Calculated properties

crystal & system & method & remark & result \\
\hline
N on O's site with added H near the interface of amorphous Al2O3 on bixbyite In2O3(001) & 2.5 Å into the bixbyite In2O3 from interface 1 & DFT-HSE06 & one site in one model; the passivant doesn't stay bonded at the defect & total spin magnetization in charge state +3 1 μ_B; largest Hirshfeld-projected spin on any one atom, an N atom, charge state +3 0.60 μ_B \\
manganese atom replacing zirconium in a free-standing 1T-ZrS$_{2}$ monolayer & - & DFT-HSE06 & such sites, shapes and spins missed their lab check & total magnetic moment (spin only) in charge state 0 3 μ_B; shortest Mn–S interatomic distance at charge 0 2.41 Å; Bader net charge on manganese in charge state 0 1.38 e; total magnetic moment (spin only) in charge state -1 4 μ_B; shortest Mn–S interatomic distance at charge -1 2.42 Å; Bader net charge on manganese in charge state -1 1.37 e \\